clean Rh(111) surface, Ni atom (in C3NiO3; bonded to 3 C, and to 3 Rh of the surface) of the adsorbed product of the step Ni(CO)4 → Ni(CO)3* + CO*, surface coverage 1.01 nm⁻² | r2SCAN ΔSCF on r2SCAN+rVV10 geometries (remark: not checked against measurements; the product may have lower forms; less sure for a transition metal in a compound) | XPS chemical shift of Ni 2p3/2 vs. Ni bonded to 4 C in Ni(CO)$_4$(g) (adsorbate-free surface work function added) -3.64 eV | initial-state Ni 2p3/2 binding energy shift (vs. Ni bound to 4 C in gaseous Ni(CO)$_4$, work function of the adsorbate-free surface added) -1.21 eV | final-state (FS) term of the Ni 2p3/2 CLS (ref. Ni bound to 4 C in Ni(CO)$_4$ gas, adsorbate-free surface WF added) -2.43 eV
clean NiSi(010) (Pnma setting, b the shortest axis), surface Ni atom (bonded to 4 Si, and to O of the adsorbate; 0.1 Å above the adsorbate-free surface's top heavy atom) beside intact adsorbed Si(OEt)4, surface coverage 0.44 nm⁻² | RPBE ΔSCF on r2SCAN+rVV10 geometries (remark: its lab check passed, but had no case like this; the thin slab distorts; the surface is metastable, as it has a lower form) | ΔBE(Ni 2p3/2) vs. the substrate peak -0.83 eV
Si(100)-(2×1):H with H–Si–Si–H dimers, Ni atom (in C5H5Ni; bonded to 5 C, and to 3 Si of the surface) of the adsorbed product of the step Si-H* + NiCp2 → Si-Ni(C5H5)* + CpH, surface coverage 0.85 nm⁻² | PBEsol ΔSCF on r2SCAN+rVV10 geometries (remark: not checked against measurements; the product may have lower forms; less sure for a transition metal in a compound) | Ni 2p3/2 CLS relative to Ni coordinated to 4 C in an isolated Ni(CO)$_4$ molecule -3.74 eV
clean W(110) surface, Ni atom (in C3NiO3; bonded to 3 C, and to 3 W of the surface) of the adsorbed product of the step Ni(CO)4 → Ni(CO)3* + CO*, surface coverage 0.88 nm⁻² | r2SCAN ΔSCF on r2SCAN+rVV10 geometries (remark: not checked against measurements; the product may have lower forms; less sure for a transition metal in a compound) | XPS chemical shift of Ni 2p3/2 vs. Ni bonded to 4 C in Ni(CO)$_4$(g) (adsorbate-free surface work function added) -3.43 eV | initial-state Ni 2p3/2 binding energy shift (vs. Ni bound to 4 C in gaseous Ni(CO)$_4$, work function of the adsorbate-free surface added) -0.83 eV | final-state (FS) term of the Ni 2p3/2 CLS (ref. Ni bound to 4 C in Ni(CO)$_4$ gas, adsorbate-free surface WF added) -2.60 eV